- SrScZn4 (P6/mmm, no. 191): DFT (r2SCAN) Vzz(Sr) -6.26 ×10²¹ V/m², electric field gradient asymmetry η at the strontium nucleus 0.00, Sr quadrupolar coupling magnitude 46.2 MHz, Sr NQR frequency ν_NQR (highest line) 7.70 MHz, Vzz(Sc) 0.96 ×10²¹ V/m², electric field gradient asymmetry η at the scandium nucleus 0.00
- Sc2SbSe (Pmmn, no. 59): DFT (r2SCAN) ħω_p (intraband, unscreened) 3.29 eV, smallest principal value of unscreened ħω_p 2.82 eV, position of the lowest plasmon resonance 17.20 eV, solar absorptance αs (opaque) 62 %, daylight transmission at 10 nm thickness 40 %, hyperbolic spectral bandwidth Δ(ħω) 0.00 eV
- Y4Ir2Zn (R-3m, no. 166): DFT (r2SCAN) g(EF) 0.67 per eV per atom
- CaHfO3 (Cmcm): DFT (r2SCAN) electron effective mass for density of states calculations 0.76 m₀, electron effective density of states (Nc) at 300 K 1.7e+19 cm⁻³, energy offset of the second conduction band from the first 0.27 eV, hole effective mass mh* 1.4 m₀, hole density-of-states effective mass 3.2 m₀, VB effective density of states at 300 K 1.4e+20 cm⁻³
- Sc4FeGa12 (Im-3m): DFT (r2SCAN) calculated E_gap 0.0 eV
- C12H15N2O4Re (P-1, no. 2): r2SCAN+rVV10 mean Bader atomic volume of nitrogen 11.5 Å^3, mean Bader atomic volume of hydrogen 6.1 Å^3, mean Bader atomic volume of rhenium 12.1 Å^3, mean Bader atomic volume of carbon 10.3 Å^3, mean Bader atomic volume of oxygen 18.5 Å^3
- NH4Sn(SO4)F (P21/c), 119Sn Mössbauer spectrum: r2SCAN+rVV10 isomer shift at Sn nuclei (CaSnO3 or SnO2 standard) 3.49 mm/s, quadrupole splitting ΔEQ of Sn 2.10 mm/s, Vzz(Sn) -25.3 ×10²¹ V/m², electric field gradient asymmetry η at the tin nucleus 0.11
- Cu2NiO3 (Pmmn, no. 59): r2SCAN+U elastic stiffness constant C44 40.2 GPa, elastic stiffness constant C55 53.5 GPa, elastic stiffness constant C66 85.7 GPa